Calculated properties

low-density amorphous structure of InGaZnO₄ at 5.24 grams per cubic centimetre, O atom (neighbours Ga at 1.85 Å (which has 4 O), Ga at 1.86 Å (4 O), In at 2.14 Å (5 O)), defect-free, quenched sample 7 by LAK ΔSCF on r2SCAN geometries (remark: not checked against measurements; a learned potential made the glass) => O 1s binding energy relative to the average for oxygen in the defect-free film 0.27 eV
monoclinic HfO2(001) on amorphous SiO2, O atom (bonded to 4 Hf at 2.12 to 2.63 Å; 2.6 Å from the defect's centre; 2.6 Å into the monoclinic HfO2 from the interface) at an O vacancy (charge -1; spin moment 1 μB; 1.5 Å into the monoclinic HfO2 from the interface) in a stack by HSE06 ΔSCF (remark: atoms' shifts narrowly missed their lab check; one small model of the interface; the mean of any spin-split line) => O 1s binding energy shift with respect to the same atom without the defect -0.33 eV
SiO₂ on (001) silicon (model 3), O atom (bonded to 3 Si at 1.76 to 1.88 Å; 2.6 Å from the defect's centre; 1.6 Å into the Si from the interface) at interstitial H (charge +1; 0.5 Å into the amorphous SiO2 from the interface) in a stack by HSE06 ΔSCF (remark: atoms' shifts narrowly missed their lab check; one small model of the interface; includes a wider rearrangement of the stack; includes this model's interface dipole) => O 1s binding energy shift relative to the average inside the defect-free amorphous SiO₂ 0.58 eV
a-InZnO (In:Zn = 5:1), O atom (neighbours In at 2.07 Å (which has 6 O), In at 2.07 Å (6 O), In at 2.15 Å (6 O)), defect-free, quenched sample 2 by LAK ΔSCF on r2SCAN geometries (remark: not checked against measurements; a learned potential made the glass) => O 1s binding energy relative to the average for oxygen in the defect-free film -0.20 eV
4H-carborundum (space group No. 186), (Oᵢ + Al_Si) complex, 4H polytype, charge -1, on the Si site with 4 C at 1.88 to 1.89 Å, atom: O with 1 C at 1.42 Å, 1 Si at 1.60 Å and 1 Al at 2.20 Å, part of the defect by PBEsol ΔSCF on r2SCAN geometries (remark: such values missed their lab check) => O 1s core-level shift with respect to O_C in the +2 charge state -2.35 eV
GaN(0001)–Al₂O₃ interface structure, O atom (bonded to 4 Al at 1.86 to 2.07 Å; 2.8 Å from the defect's centre; 3.8 Å into the amorphous Al2O3 from the interface at the N face (000-1) of GaN) at interstitial H (charge -1; 5.0 Å into the amorphous Al2O3 from the interface at the N face (000-1) of GaN) in a stack by HSE06 ΔSCF (remark: atoms' shifts narrowly missed their lab check; one small model of the interface; the glass has partly ordered) => O 1s binding energy shift with respect to the same atom without the defect -0.42 eV
amorphous SiO2 on amorphous InGaZnO4 (model 2), O atom (bonded to 2 Si at 1.54 to 1.66 Å with an angle of 160°; 2.4 Å from the defect's centre; 2.8 Å into the amorphous SiO2 from the interface) at an O vacancy (charge +2; 0.4 Å into the amorphous SiO2 from the interface) in a stack by HSE06 ΔSCF (remark: atoms' shifts narrowly missed their lab check; one small model of the interface; includes a wider rearrangement of the stack) => O 1s binding energy shift with respect to the same atom without the defect 1.99 eV
amorphous mixed oxide of indium, gallium and zinc in the atomic proportions 5:1:6, O atom (neighbours In at 2.07 Å (which has 5 O), In at 2.07 Å (5 O), In at 2.12 Å (5 O); 2.74 Å from the defect) at an O vacancy (charge +2; the missing O was bonded to 1 In, 1 Ga and 1 Zn; nearest metals Zn at 2.4 Å, Ga at 2.7 Å, In at 2.8 Å, Zn at 3.2 Å and Zn at 3.3 Å) by HSE06 ΔSCF on r2SCAN geometries (remark: not checked against measurements; a learned potential made the glass; without the cell's charged background, about 0.2 eV higher per unit of positive charge) => O 1s binding energy relative to the average for oxygen in the defect-free film -0.04 eV
SiO₂ on (110)-oriented Si₀.₇₅Ge₀.₂₅ strained to match the silicon lattice, O atom (bonded to 2 Si at 1.62 to 1.69 Å with an angle of 126°; 3.2 Å from the defect's centre; 0.9 Å into the amorphous SiO2 from the interface) at a Si dangling bond (backed by two Si and one Ge) (charge -1; 0.6 Å into the Si0.75Ge0.25 from the interface) in a stack by PBEsol ΔSCF on HSE06 geometries (remark: atoms' shifts narrowly missed their lab check; one small model of the interface) => O 1s binding energy shift with respect to the same atom without the defect -0.50 eV, O 1s initial-state shift referenced to the same atom without the defect -0.47 eV, final-state (screening) contribution to the O 1s binding energy shift relative to the same atom in the defect-free structure -0.03 eV
orthorhombic Hf0.5Zr0.5O2 between TiN(111) electrodes with 5.6 more O per nm², O atom (bonded to 3 Ti at 2.08 to 2.16 Å, 1 Al at 2.11 Å and 1 Hf at 2.15 Å; bonded to the added Al; 1.2 Å outside the electrode's outer plane that the polarization points towards) at Al on N's site (in the electrode's outer plane that the polarization points towards) in a stack by LAK ΔSCF on r2SCAN geometries (remark: atoms' shifts narrowly missed their lab check; one small model of the interface; the oxide has a head-to-head domain wall; includes a wider rearrangement of the stack; atoms move off their sites) => O 1s binding energy shift with respect to the same atom without the defect 0.43 eV
rutile titanium(IV) oxide (space group No. 136), (Hᵢ + Hᵢ) complex, charge +2, atom: O with 1 H at 0.98 Å and 3 Ti at 2.09 to 2.18 Å, 1.0 Å from the defect by HSE06 ΔSCF on r2SCAN geometries (remark: such values missed their lab check) => EB(O 1s) − EB(O 1s, perfect crystal) 1.80 eV
Al₀.₂₅Ga₀.₇₅N(0001)–Al₂O₃ interface structure, O atom (bonded to 3 Al at 1.74 to 1.93 Å; 3.1 Å from the defect's centre; 1.2 Å into the amorphous Al2O3 from the interface at the N face (000-1) of Al0.25Ga0.75N) at an O vacancy with added 2 F (charge 0; 1.2 Å into the amorphous Al2O3 from the interface at the N face (000-1) of Al0.25Ga0.75N) in a stack by r2SCAN ΔSCF on HSE06 geometries (remark: atoms' shifts narrowly missed their lab check; one small model of the interface; the glass has partly ordered) => O 1s binding energy shift relative to the average inside the defect-free amorphous Al₂O₃ 0.17 eV
amorphous HfO₂ film on amorphous Al₂O₃, O atom (bonded to 3 Al at 1.78 to 2.01 Å and 1 Hf at 2.66 Å; 2.4 Å from the defect's centre; 1.5 Å into the amorphous Al2O3 from the interface) at an O vacancy (charge 0; 0.3 Å into the amorphous Al2O3 from the interface) in a stack by PBEsol ΔSCF on HSE06 geometries (remark: atoms' shifts narrowly missed their lab check; one small model of the interface) => O 1s binding energy shift with respect to the same atom without the defect 0.09 eV, O 1s initial-state shift referenced to the same atom without the defect 0.44 eV, final-state (screening) contribution to the O 1s binding energy shift relative to the same atom in the defect-free structure -0.35 eV
a-InGaO (In:Ga = 3:1), O atom (neighbours Ga at 1.81 Å (which has 4 O), In at 2.04 Å (5 O), In at 2.22 Å (6 O); 2.91 Å from the defect) at an O vacancy holding one H (charge -1; as H on metal; the missing O was bonded to 1 In and 2 Ga; nearest metals Ga at 1.8 Å, In at 2.0 Å, Ga at 2.7 Å, Ga at 3.0 Å and Ga at 3.5 Å) by HSE06 ΔSCF on r2SCAN geometries (remark: not checked against measurements; a learned potential made the glass; it may ionize in a larger cell; metals trap two of the electrons, and in HSE06 such forms are almost never as stable as charge +1; without the cell's charged background, about 0.2 eV higher per unit of positive charge) => O 1s binding energy relative to the average for oxygen in the defect-free film -0.32 eV
Al₂O₃/Si(001), O atom (bonded to 1 Si at 1.68 Å and 2 Al at 1.84 to 2.10 Å; 1.8 Å from the defect's centre; 1.2 Å into the amorphous Al2O3 from the interface) at an O vacancy (charge 0; 0.2 Å into the amorphous Al2O3 from the interface) in a stack by PBEsol ΔSCF on HSE06 geometries (remark: atoms' shifts narrowly missed their lab check; one small model of the interface; includes a wider rearrangement of the stack) => O 1s binding energy shift with respect to the same atom without the defect -0.46 eV, O 1s initial-state shift referenced to the same atom without the defect -0.27 eV, final-state (screening) contribution to the O 1s binding energy shift relative to the same atom in the defect-free structure -0.19 eV
ZrO₂/SiO₂ gate stack on Si(001), mean line of the regular O atoms inside the amorphous ZrO2 in a stack by HSE06 ΔSCF (remark: one small model of the interface; includes this model's interface dipole) => O 1s core-electron binding-energy shift ΔEb against the interior average of the amorphous SiO₂ on the top face of the channel -1.53 eV
alpha-aluminum(III) oxide (space group No. 167), Sb_Al, charge 0, atom: O with 3 Al at 1.81 to 1.91 Å, 1 Sb at 2.12 Å and 1 O at 2.32 Å, 2.1 Å from the defect by HSE06 ΔSCF on r2SCAN geometries (remark: such values missed their lab check) => EB(O 1s) − EB(O 1s, perfect crystal) -0.67 eV
hydroxylated monoclinic HfO2(-111), with 2.3 terminal OH and 2.3 bridging OH per nm², O atom (bonded to H and C, and to Hf of the surface; donating an H bond to O) of intact adsorbed acetylacetone (enol), coverage 0.76 per nm² by PBEsol ΔSCF on r2SCAN+rVV10 geometries (remark: not checked against measurements; at best metastable, as a reacted form is lower; a bond of the surface opens) => core-level O 1s binding-energy shift (relative to O bonded to H and C in gaseous Hacac) -1.29 eV
tetragonal rutile tin(IV) oxide, Au_Sn, charge +1, atom: O with 1 Au at 2.02 Å and 2 Sn at 2.09 to 2.11 Å, 2.0 Å from the defect by r2SCAN ΔSCF (remark: such values missed their lab check) => EB(O 1s) − EB(O 1s, perfect crystal) 0.66 eV, initial-state O 1s binding-energy shift with respect to the pristine crystal 1.18 eV, final-state relaxation contribution to the O 1s BE shift from the perfect-lattice value -0.52 eV
Ir(111) surface with a 1/4 ML (2×2) oxygen overlayer in fcc hollow sites, O atom (bonded to H and C, and to Ir of the surface) of intact adsorbed hexafluoroacetylacetone (enol), coverage 0.98 per nm² by PBEsol ΔSCF on r2SCAN+rVV10 geometries (remark: not checked against measurements; a bond of the surface opens) => core-level O 1s binding-energy shift (relative to O bonded to H and C in gaseous Hhfac, after adding the adsorbate-free surface's work function) -1.96 eV
2×1-reconstructed Si(100) slab with both atoms of every dimer singly Cl-terminated, O atom (bonded to 2 Si of the surface) of reacted N2O (split into N2 (with no bond to the surface) and O (on Si)), coverage 0.85 per nm² by r2SCAN ΔSCF on r2SCAN+rVV10 geometries (remark: not checked against measurements; other products may be lower) => O 1s core-level shift (CLS) from the line of O bound to N in gas-phase N₂O -4.74 eV, ΔBE_initial(O 1s) vs. O bonded to N in N₂O(g) -1.38 eV, final-state effect on the O 1s core-electron binding energy shift from O bonded to N in gaseous N₂O -3.36 eV
low-cristobalite SiO₂ (101) facet terminated by single silanols at 4.9/nm², O atom (in C6H17HfN2O2; bonded to H, O and Hf; donating an H bond to O) of the adsorbed product of the step O-Hf(NEtMe)3* + H2O2 → O-Hf(NEtMe)2(OOH)* + HNEtMe (earlier: Hf(NEtMe)4 binds at O-H and loses NEtMe as HNEtMe), coverage 0.61 per nm² by HSE06 ΔSCF on r2SCAN+rVV10 geometries (remark: not checked against measurements; the product may have lower forms; less sure, as electrons probably drifted into a level that the hole pulls down) => ΔBE(O 1s) vs. O bonded to H and O in H₂O₂(g) -1.71 eV
TiN(001)/m-HfO₂(010)/TiN(001) (+3.7 O/nm²), added O atom (bonded to 5 Ti at 2.05 to 2.29 Å; 2.3 Å into the electrode from the electrode's outer plane) at interstitial O (2.3 Å into the electrode from the electrode's outer plane) in a stack by PBEsol ΔSCF on r2SCAN geometries (remark: atoms' shifts narrowly missed their lab check; one small model of the interface; includes a wider rearrangement of the stack; atoms move off their sites; the shift's zero is unsure by a few tenths of an eV; includes this model's interface dipole) => O 1s binding energy shift referenced to the average in defect-free monoclinic HfO₂(010) at 3–5.5 Å from the metal -0.16 eV, initial-state part of the O 1s XPS chemical shift, measured from the mean line position 3–5.5 Å away from the metal in (010)-oriented monoclinic HfO₂ with the defect absent 0.82 eV, final-state term of ΔEB(O 1s) relative to the mean EB at 3–5.5 Å from the metal in defect-free monoclinic HfO₂(010) -0.98 eV
Rh(111) (clean surface), O atom (bonded to C; O-C 1.19 Å) of intact adsorbed dicobalt hexacarbonyl tert-butylacetylene, coverage 1.01 per nm² by r2SCAN ΔSCF on r2SCAN+rVV10 geometries (remark: not checked against measurements; at best metastable, as a reacted form is lower) => core-level O 1s binding-energy shift (relative to O bonded to C in gaseous CCTBA, after adding the adsorbate-free surface's work function) -3.09 eV, initial-state part of the O 1s shift (relative to O bonded to C in gaseous CCTBA, after adding the adsorbate-free surface's work function) -0.29 eV, final-state (screening) part of the O 1s shift (relative to O bonded to C in gaseous CCTBA, after adding the adsorbate-free surface's work function) -2.80 eV
dimerized (100) surface of Si₀.₅Ge₀.₅ with (2×1) periodicity and one hydrogen atom adsorbed on each dimer atom, O atom (in C2H2F3O2; bonded to C, and to Si of the surface) of reacted CF3COOH (turned into C2H2F3O2 (with H from the slab, on Si)), coverage 0.82 per nm² by r2SCAN ΔSCF on r2SCAN+rVV10 geometries (remark: not checked against measurements; one random arrangement of the alloy; other products may be lower) => O 1s core-level shift (CLS) from the line of O bound to C in gas-phase CF₃COOH -2.59 eV, ΔBE_initial(O 1s) vs. O bonded to C in CF₃COOH(g) -0.09 eV, final-state effect on the O 1s core-electron binding energy shift from O bonded to C in gaseous CF₃COOH -2.50 eV
amorphous mixed oxide of indium, gallium and zinc in the atomic proportions 2:1:2, O atom (neighbours Ga at 1.91 Å (which has 5 O), Zn at 1.94 Å (4 O), In at 2.07 Å (6 O)), defect-free, quenched sample 1 by LAK ΔSCF on r2SCAN geometries (remark: not checked against measurements; a learned potential made the glass) => O 1s binding energy relative to the average for oxygen in the defect-free film -0.23 eV
amorphous mixed oxide of indium, gallium and zinc in the atomic proportions 1:1:4, O atom (neighbours Zn at 1.90 Å (which has 4 O), Zn at 1.90 Å (4 O), In at 2.10 Å (5 O)), defect-free, quenched sample 1 by HSE06 ΔSCF on r2SCAN geometries (remark: not checked against measurements; a learned potential made the glass) => O 1s binding energy relative to the average for oxygen in the defect-free film -0.67 eV
layer of (100)-oriented o-Hf₀.₅Zr₀.₅O₂ with an amorphous SiO₂ underlayer, O atom (bonded to 2 Zr at 2.04 to 2.16 Å and 1 Hf at 2.07 Å; 2.4 Å from the defect's centre; 2.9 Å into the orthorhombic Hf0.5Zr0.5O2 from the interface) at an O vacancy (charge 0; 1.8 Å into the orthorhombic Hf0.5Zr0.5O2 from the interface) in a stack by HSE06 ΔSCF (remark: atoms' shifts narrowly missed their lab check; one small model of the interface; the alloy is an ordered stand-in) => core-level O 1s binding-energy shift (relative to the mean line inside the orthorhombic Hf0.5Zr0.5O2 without the defect) -0.35 eV
a-HfO₂ on monolayer WSe₂, O atom (bonded to 1 H at 0.96 Å and 2 Hf at 2.15 to 2.18 Å; 1.5 Å into the amorphous HfO2 from the interface) in a stack by r2SCAN ΔSCF on HSE06+D3(BJ) geometries (remark: atoms' shifts narrowly missed their lab check; one small model of the interface) => O 1s binding energy shift relative to the average inside the amorphous HfO₂ 1.50 eV
beta-gallium sesquioxide (space group No. 12), (Va_O + In_Ga) complex, charge 0, on the O site with 3 Ga at 1.84 to 1.94 Å and the Ga site with 4 O at 1.84 to 1.87 Å, atom: O with 2 Ga at 1.90 to 1.91 Å and 1 In at 2.08 Å, 2.1 Å from the defect by r2SCAN ΔSCF (remark: such values missed their lab check) => O 1s binding energy shift with respect to the corresponding site in the pristine bulk -0.71 eV, O 1s XPS chemical shift vs. the mean of all oxygen sites in the defect-free crystal -0.93 eV, initial-state O 1s binding-energy shift with respect to the corresponding site in the pristine crystal -0.51 eV, final-state relaxation contribution to the O 1s BE shift from the perfect-lattice value at the same site -0.20 eV
a-GaZnO (Ga:Zn = 1:1), O atom (neighbours Ga at 1.81 Å (which has 4 O), Ga at 1.93 Å (5 O), Zn at 1.94 Å (4 O)), defect-free, quenched sample 2 by r2SCAN ΔSCF (remark: not checked against measurements; a learned potential made the glass) => O 1s binding energy relative to the average for oxygen in the defect-free film -0.26 eV
amorphous In-Ga-Zn oxide (In:Ga:Zn = 1:2:1), O atom (of a hydroxyl; neighbours Zn at 2.02 Å (which has 5 O), Zn at 2.19 Å (4 O), In at 2.21 Å (5 O); H at 0.978 Å; 0.98 Å from the defect) at interstitial H (charge +1; as a hydroxyl; nearest metals Zn at 2.3 Å, Ga at 2.5 Å, In at 2.7 Å, Zn at 2.8 Å and Ga at 3.0 Å) by LAK ΔSCF on r2SCAN geometries (remark: a learned potential made the glass; includes a lasting rearrangement of the glass; without the cell's charged background, about 0.2 eV higher per unit of positive charge) => O 1s binding energy relative to the average for oxygen in the defect-free film 1.20 eV